DFT results

With r2SCAN on r2SCAN+rVV10 geometries, we obtain for a surface O atom (bonded to Si, and to Mo of the adsorbate; 0.1 Å above the adsorbate-free surface's top heavy atom) beside the adsorbed product of the step O-MoOCl3* + H2S → O-MoOCl2(SH)* + HCl (earlier: MoOCl4 binds at O-H and loses Cl as HCl) on (101) face of alpha-cristobalite SiO2 carrying 4.9 hydroxyls per square nanometre as single silanols (adsorbed at an areal density of 0.61/nm²) (remark: the product may have lower forms) a Bader charge of O (ground state) of -1.25 e.

Calculations on a surface O atom (bonded to H and Hf, and to Ru of the adsorbate; 0.1 Å above the adsorbate-free surface's top heavy atom) beside the adsorbed product of the step O-H* + Ru(EtCp)(dmpd) → O-Ru(EtCp)* + Hdmpd (dmpd = 2,4-dimethylpentadienyl) on hydroxylated monoclinic HfO2(-111), with 2.3 terminal OH and 2.3 bridging OH per nm² (coverage 0.76 per nm²) with r2SCAN on r2SCAN+rVV10 geometries (remark: the product may have lower forms) yield a Bader charge of O (ground state) of -1.22 e and a Bader charge of O (with the core hole, counting its charge) of -0.89 e.